Computed values

We ran HSEsol on MgCd3S4 (P3m1) (+1.5% uniaxial strain along [0001]) and found that its calculated E$_g$ (direct) is 2.411 eV, its strain energy per atom is 1.164 meV atom⁻¹ and its uniaxial tensile stress (negative in compression) is 1.049 GPa.
We ran GW (G0W0 from HSE06) on Ba$_2$LaTaO$_6$ (No. 12) (-1% biaxial strain in the (001) plane) and found that its calculated E$_g$ (direct) is 5.662 eV.
We ran HSE06+D3(BJ) on P$_2$Se (No. 11) (+1.5% biaxial strain in the (001) plane, other dimensions held) and found that its calculated E$_g$ (direct) is 0.778 eV, its strain energy per atom is 4.207 meV atom⁻¹ and its average in-plane stress (σ$_{xx}$ + σ$_{yy}$)/2 (tensile > 0) is 2.272 GPa.
When ordered GaAs$_{0.8}$Sb$_{0.2}$ (No. 44) (on the lattice of Al5As4Sb) is calculated with r2SCAN+D3(BJ), the calculated E$_g$ (direct) is 0.548 eV.